First-principles data

We ran PBEsol on ZrTa2Fe3 in P4/mmm, tetragonal (under biaxial strain of +2.4% in the (001) plane, other dimensions fixed) and found that its mean density of states in a window of roughly ±0.2 eV centred on EF is 0.781 states/eV per atom, its spin polarization near EF is 60.50 %, its maximum local spin moment is 0.969 μ_B, its E_MCA (positive: easy axis, negative: easy plane) is 0.013 meV/atom, its K_MCA (> 0 for an easy axis) is 0.142 MJ/m³ and its orbital part of the moment on the most strongly magnetic element is 0.029 μ_B.
When Pd2Pt6In in Imm2, orthorhombic (+2.25% isotropic strain within the (100) plane) is calculated with r²SCAN, the mean density of states in a window of roughly ±0.2 eV centred on EF is 0.939 states/eV per atom, the E(ε) − E(0) is 7.588 meV/atom and the direction-averaged in-plane stress σip (positive for tension) is 3.266 GPa.
We ran HSE06 on MnCu3Te2Se2 in Cmm2 and found that its mean density of states in a window of roughly ±0.2 eV centred on EF is 0.403 states/eV per atom, its spin polarization near EF is 55.80 % and its maximum local spin moment is 3.993 μ_B.
When NpIr2Ge2 in I4/mmm is calculated with TASK, the mean density of states in a window of roughly ±0.2 eV centred on EF is 0.671 states/eV per atom, the spin polarization near EF is 50.21 % and the maximum local spin moment is 4.050 μ_B.
We ran rev-vdW-DF2 on ZrTiSe3Te in Cm (at 3 GPa) and found that its mean density of states in a window of roughly ±0.2 eV centred on EF is 0.276 states/eV per atom.
When Ca2Ag2PbSn3 in Cm, monoclinic (0.5 GPa) is calculated with r2SCAN+SOC, the mean density of states in a window of roughly ±0.2 eV centred on EF is 0.301 states/eV per atom.
We ran LDA+SOC on Cd3MnS3Se in P4/mmm (remark: not the ground state) and found that its mean density of states in a window of roughly ±0.2 eV centred on EF is 0.113 states/eV per atom, its maximum local spin moment is 4.286 μ_B and its maximum absolute site-resolved orbital moment m_orb is 0.004 μ_B.
We ran PBEsol on Mg4Li3Ge in R-3m, rhombohedral (using the Mg4Ag3Ge cell parameters) and found that its mean density of states in a window of roughly ±0.2 eV centred on EF is 0.332 states/eV per atom.